Calculated properties

At the HSEsol level, orthorhombic AlMo5 (Cmmm, No. 65) ((010)-plane biaxial strain: +1.5%) shows a theoretical E_gap of 0.00 eV.
According to rev-vdW-DF2, tetragonal FeGeOS (P4/nmm, No. 129) has a theoretical E_gap of 0.00 eV.
According to r²SCAN+SOC, tetragonal LuInSn2 (P4/nmm, No. 129) ([110]–[001] shear strain: +1.5%) has a theoretical E_gap of 0.00 eV.
According to DFT-r2SCAN, trigonal Nb4W2Mo3 (P-3m1, No. 164) ((0001)-plane biaxial strain: +0.5%) has a theoretical E_gap of 0.00 eV.
At the DFT-HSE06 level, Ti2Fe2Co2AlGa (P-4m2) (on the lattice of Ti2Fe2Ir2AlGa) shows a theoretical E_gap of 1.20 eV.
According to HISS, triclinic C5H4N2O3S2 (P-1, No. 2) (at p = 1 GPa) has a theoretical E_gap of 3.46 eV.
At the DFT-r2SCAN level, monoclinic ordered Sb2S0.5Se2.5 (C2/m, No. 12) ((001)-plane biaxial strain: -2.4%) shows a theoretical E_gap of 0.00 eV.
At the HSE06+D3 level, monoclinic Zr2TiPtS8 (P2/m, No. 10) (uniaxial [010] strain of +3.6%) shows a theoretical E_gap of 1.16 eV.